PBEsol gives YVNi$_{2}$Sn$_{2}$ (R3m, rhombohedral) an E$_{f}$ of -0.44 eV atom⁻¹.

WC gives FeSi (P63/mmc) (started as NiAs type) (remark: doubtful: it includes the strain energy of another functional's geometry) a total-energy difference E − E_P213 of 184.1 meV/atom.

PBEsol predicts that ZrRuCoIn (F$\bar{4}$3m, cubic) has an elastic stiffness coefficient c$_{44}$ of 92.06 GPa, a ν$_{H}$ of 0.298, a polycrystalline P-wave velocity of 5.559 km s⁻¹, a polycrystalline transverse sound velocity of 2.983 km s⁻¹ and an elastic-constant Debye temperature T$_{D}$ of 396.5 K.

HSE06 predicts that CdLa2MnO6 (R3) (R3 order with 71% unlike pairs) has a theoretical band-gap energy of 3.84 eV.

v2-sregTM gives Pt2NiSi (Fmmm) (remark: doubtful: the average over energy may be far from the value at the Fermi level itself, and can even change the other way) an electronic DOS in a window of about ±0.2 eV centered on the Fermi energy of 0.379 states/eV per atom.

mBJ predicts that Ca$_{2}$CdPBi (Cmc2$_{1}$, orthorhombic) (-2.25% uniaxial strain parallel to [100]) has a theoretical E$_{g}$^dir of 0.514 eV.

DD-RSH-CAM predicts that Nb2O5 (P-1) (at 16 GPa) has a theoretical band-gap energy of 4.19 eV. As measured, Nb2O5 (phase not stated) has a band gap of 3.4 eV (n-type).

HSE06 predicts that BiFeO$_{3}$ (P4mm, tetragonal) (-1.2% uniaxial strain parallel to [110]) has a largest atomic spin magnetic moment of 4.082 μ_B. As measured, unstrained BiFeO3 (perovskite, R3c) has an ordered moment of 3.7 μB (for Fe, neutron diffraction).

r2SCAN+D3(BJ) predicts that C$_{7}$H$_{10}$O$_{5}$ (P1, triclinic) (pressurized to 2 GPa) has a lowest q = 0 optical phonon frequency ν$_{opt}$ (minus sign if imaginary) of 88.79 1/cm.

HSE06+D3 gives C$_{2}$H$_{6}$Zn (P2$_{1}$/c, monoclinic) a theoretical band-gap energy of 5.46 eV.

WC predicts that InGe (F$\bar{4}$3m, cubic) has an electronic DOS in a window of about ±0.2 eV centered on the Fermi energy of 0.675 states/eV per atom and a Fermi velocity averaged over the Fermi surface of 6.907 10⁵ m/s.

r2SCAN predicts that BaSrTiS$_{4}$ (P2$_{1}$/m, monoclinic) has an E$_{f}$ of -2.10 eV atom⁻¹.